compound	symmetry	case	functional	result
trigonal ZnPbSeTe	#156	-	PBE0	computed bandgap energy 1.7 eV
rhombohedral MgLa2HfO6	#148	-	r²SCAN0	computed bandgap energy 7.5 eV
hexagonal Sc4C2SbAs	#187	(11-20) biaxial strain, ε = -0.5%	r2SCAN meta-GGA	atomic volume 17 Å^3/atom
monoclinic GaNBr	#12	-	rVV10	formation enthalpy -0.5 eV/atom
ScPt2Ag	P4/mmm	-	PET-MAD-S 1.6 (machine-learned potential)	wavenumber of the lowest-lying optical phonon at the Brillouin zone centre (negative if imaginary) 97.59 cm^-1
trigonal Ti3CoPt2Si3	#156	-	OFR2	electronic density of states near the Fermi level (within about 0.2 eV) 0.546 states/eV per atom
orthorhombic Mg5Au3	#65	-	DFT (PBEsol)	computed bandgap energy 0.0 eV
1T-Nb2CS2	-	-	PBEsol+DMFT	largest paramagnetic-state d-shell local moment at long times 0.000 μ_B; maximum equal-time d-shell moment 1.661 μ_B; quasiparticle mass renormalization 1.048
tetragonal Ba2YFe3O8	#123	(100) biaxial strain, ε = -2.25%	DFT (PBEsol)	magnetization M 0.7 Bohr magnetons per atom
WTe3	Cmcm	-	r2SCAN meta-GGA	computed bandgap energy 0.0 eV
monoclinic KRb5Au2Br4	#12	-	PET-MAD-S 1.6 (machine-learned potential)	formation enthalpy -1.5 eV/atom
Zr3InN2	P63/mmc	at 12 GPa	DFT (PBEsol)	electronic density of states near the Fermi level (within about 0.4 eV) 0.467 states/eV per atom
MgZn3SeTe3	P3m1	on the lattice of MgCd3SeTe3	r2SCAN meta-GGA	effective mass of electrons 0.12 m_0
cubic perovskite SrTaO3	-	(110) biaxial strain, ε = +3%	r²SCAN+SOC	atomic volume 14 Å^3/atom
VTiTaGe3	Imm2	-	MACE-MPA-0 (machine-learned potential)	atomic volume 17 Å^3/atom
cubic Hf3Sn	#223	-	DFT (PBEsol)	isotropic Poisson ratio (VRH) 0.342; polycrystalline P-wave velocity 3.693 km/s; polycrystalline transverse sound velocity 1.811 km/s; Debye temperature ΘD from the average sound velocity 219.6 K